Simulation summary

* As-on-Si substitution with 3 Ti, 2 Ge and 1 Si neighbours at the a-Ti0.62(Si,Ge)0.38-on-Si0.5Ge0.5 contact (layer 1, site 1, sample 3): HSE06+SOC segregation energy from the bulk -1.43 eV, shift of the electron barrier -0.118 eV
* As substituting for Si in plane 4 (site 1, 4 Si neighbors) at the a-Ti0.50Si0.50/Si interface, wide sample 5: r2SCAN (VASP, unrelaxed, k points: 3) segregation energy from the bulk -0.467 eV, shift of the electron barrier -0.487 eV
* Al-for-Si substitution on the amorphous side of the Ti0.33(Si,Ge)0.67/Si0.5Ge0.5 junction (sample 4, site 7, local environment: 4 Ti, 2 Ge, 2 Si): a tunnelling model on r2SCAN (VASP, relaxed) log10 of the contact resistivity in Ω cm² -8.88
* Al for Ge in plane 1 (site 4, with 2 Ni and 2 Ge as neighbours) at a contact of amorphous Ni0.50Ge0.50 on Ge, sample 3: r2SCAN meta-GGA volume added by the dopant -0.932 Å³, energy left once the dopant is taken out 0.00076 eV, volume change left once the dopant is taken out, in size 0.059 Å³
* N hopping along O-Si⁴⁺-S(for O) in amorphous SiO2, model A (around 79: Si-O-Si 137° and 138°) at -3.0% strain: PET-MAD (a learned potential) energy change in the hop -1.99 eV, migration barrier 1.14 eV
* B migration along the Si⁰–Si³⁺–O path at the Si(110)/SiO2 interface (model A, entry 1, Si–Si = 2.33 Å, Si–O–Si = 125°): PET-MAD (a learned potential) formation energy relative to the atom in crystalline Si 2.45 eV, migration barrier 1.63 eV
* O-covered Be–Ni–Be(0001) surface under a strain of +4.1%: PET-MAD (a learned potential) O adsorption energy at 1/4 ML -5.34 eV, O adsorption energy from 1/4 to 1/2 ML -5.47 eV, O adsorption energy from 1/2 to 1 ML -4.34 eV, upright O vibration at 1/4 ML 481 cm⁻¹
* Ru grain boundary on (10-13) with its loosely packed Ru atom replaced by S: LDA (SIESTA, unrelaxed, basis: double-ζ polarised) specific resistance 0.5115 fΩ m²